{"formula": "F8OPa2", "sg": "C2/m, no. 12", "xc": "r2SCAN shifted to the HSE06 gap", "direct optical absorption onset E_onset at 1 μm⁻¹ [eV]": 5.68, "calculated absorption onset relative to the band gap [eV]": 0.17, "direct optical absorption onset E_onset at 10 μm⁻¹ [eV]": 5.81, "optical absorption coefficient for vertical transitions at a wavelength of 589 nm [per μm]": 0.00, "ideal solar cell efficiency for a 0.5 μm thick absorber with direct absorption only [%]": 0.0}
{"formula": "inverse spinel Ga2MgO4", "sg": "Imma, no. 74", "xc": "r2SCAN shifted to the HSE06 gap", "direct optical absorption onset E_onset at 1 μm⁻¹ [eV]": 4.62, "calculated absorption onset relative to the band gap [eV]": 0.07, "direct optical absorption onset E_onset at 10 μm⁻¹ [eV]": 5.50, "optical absorption coefficient for vertical transitions at a wavelength of 589 nm [per μm]": 0.00, "ideal solar cell efficiency for a 0.5 μm thick absorber with direct absorption only [%]": 0.0}
{"formula": "Br5K2MgRb", "sg": "Immm, no. 71", "xc": "r2SCAN+rVV10 shifted to the HSE06 gap", "direct optical absorption onset E_onset at 1 μm⁻¹ [eV]": 5.24, "calculated absorption onset relative to the band gap [eV]": 0.23, "direct optical absorption onset E_onset at 10 μm⁻¹ [eV]": 6.13, "optical absorption coefficient for vertical transitions at a wavelength of 589 nm [per μm]": 0.00, "ideal solar cell efficiency for a 0.5 μm thick absorber with direct absorption only [%]": 0.0}
{"formula": "AtBrLi2", "sg": "P3m1, no. 156", "xc": "r2SCAN shifted to the HSE06 gap with spin–orbit coupling", "direct optical absorption onset E_onset at 1 μm⁻¹ [eV]": 3.43, "calculated absorption onset relative to the band gap [eV]": 0.24, "direct optical absorption onset E_onset at 10 μm⁻¹ [eV]": 5.03, "optical absorption coefficient for vertical transitions at a wavelength of 589 nm [per μm]": 0.00, "ideal solar cell efficiency for a 0.5 μm thick absorber with direct absorption only [%]": 1.7}